Simulation summary

formula & case & theory & remark & most stable charge state over the full Si bandgap [e] \\
\hline
an N dangling bond (backed by two Si) with added CH3 near the interface of nitrided SiO2 on Si(001) & 2.0 Å into the amorphous SiO2 from interface 2 & r²SCAN & one site in one model; shallow levels aren't counted; a lower structure may be missing & 0.00 \\